Simulation summary

[r2SCAN+D3(BJ)] InGaSe2 in Pmma, No. 51, two-dimensional crystal, 1-layer: hole eff. mass (directional harmonic avg.) = 3.023 m₀
[GGA-PBEsol] Ru2IrCo in P-6m2, Pt substituting for Co, 12.5% Pt (remark: doubtful): M_tot per cell = 5.968 μB, highest spin magnetic moment among all atomic sites = 1.019 μB
[GGA-PBEsol] YScN2 in Pmmm, neutral Sc vacancy (site 2 of 2), 24-atom cell, from the pure elements (remark: doubtful): ΔE_f = 9.87 eV
[r²SCAN] TiCoNiGa in F-43m: net spin moment = 0.50 μ_B/atom
[r²SCAN] Nb2WMo in P4/mmm: cell parameter a = 3.221 Å, lattice parameter c = 6.449 Å
[r2SCAN+D3(BJ)] orthorhombic CuGeO3, Pt on the Ge site, 1 in every 8 substituted (remark: not the ground state): cell parameter a = 7.926 Å, b lattice parameter = 3.001 Å, lattice parameter c = 4.895 Å, average bond length at the dopant site (4 nearest neighbors) = 1.957 Å, per-atom volume change ΔV/V_0 = -0.780 %
[GGA-PBEsol] MoPd2Ge3 in Pmc21, No. 26: formation energy = -0.41 eV atom⁻¹
[HSE] Sc3Sb2Te in P63/mmc, neutral Te vacancy, 48-atom cell, from the pure elements (remark: doubtful: it includes the strain energy of another functional's geometry): ΔE_f = 4.35 eV
[r2SCAN+rVV10] AgBO2 in C2/c, (001) surface, 3.8 Å film: EA = 3.33 eV
[HSE] LaHI2, neutral La vacancy in a sheet, 64-atom supercell: EA = 5.28 eV
[HSE] Hf6GaP2 in P-62m, No. 189, (10-10) surface, 18.5 Å thick film: density of electronic states g(E) within roughly 0.2 eV on either side of the Fermi level = 0.433 states/eV per atom
[r²SCAN] TiTa4NbC6 in Pmm2, No. 25, Mn on the Ti site, 1 in every 4 substituted: density of electronic states g(E) within roughly 0.4 eV on either side of the Fermi level = 0.324 states/eV per atom, spin polarisation near the Fermi level = 5.83 %, M_tot per cell = 3.481 μB, highest spin magnetic moment among all atomic sites = 3.279 μB
[r²SCAN] YCoSb2 in P4/nmm: density of electronic states g(E) within roughly 0.2 eV on either side of the Fermi level = 0.481 states/eV per atom, spin polarisation near the Fermi level = -18.85 %, highest spin magnetic moment among all atomic sites = 1.213 μB
[r²SCAN] La3CoBi in R-3m, No. 166, Ru on the Co site, 1 in every 7 substituted: density of electronic states g(E) within roughly 0.4 eV on either side of the Fermi level = 0.861 states/eV per atom
[GGA-PBEsol] Hf2CSb in P63/mmc: formation energy = -0.82 eV atom⁻¹
[GGA-PBEsol] Ga2BN3 in Imm2, No. 44, (100) surface, 7.4 Å thick film: EA = 3.65 eV
[PET-OMat-S (machine-learned potential)] Ti2WRh in P4/mmm, No. 123 (remark: without LO-TO splitting): highest Γ-point phonon frequency = 315 cm-1
[GGA-PBEsol] Li3ClI2 in Imm2: speed of sound (shear waves, polycrystal) = 1.373 km s⁻¹, θ_D from elastic constants = 152.5 K
[TASK] BeGeAs2 in I-42d, (110) surface, 7.6 Å film: IP = 5.28 eV
[GGA-PBEsol] PdAuSn6Sb2, (100) slab, roughly 12 angstroms thick, using the ordered phase's crystallographic axes, outermost tin atoms replaced by bismuth: ⟨d_NN⟩ = 2.826 Å, thickness d from the bottommost to the topmost atom = 9.437 Å, nearest-neighbor distance between a substituted site and the rest of the film = 2.879 Å
[r²SCAN] Rb2KCu3AsP in R3m, No. 160: formation energy = -0.37 eV atom⁻¹
[HSE] SrZn3 in C2/m, No. 12, (100) surface, 10.6 Å thick film (remark: doubtful: it includes the strain energy of another functional's geometry): surface energy σ = 0.69 J/m²
[r2SCAN+SOC] NbWPd2Si2 in P21/m, Pt substituting for Pd (site 1 of 2), 1 in 8: density of electronic states g(E) within roughly 0.4 eV on either side of the Fermi level = 0.456 states/eV per atom
[GGA-PBEsol] BaIrGa2 in P63/mmc, No. 194, (10-10) surface, 3.7 Å thick film: density of electronic states g(E) within roughly 0.2 eV on either side of the Fermi level = 0.817 states/eV per atom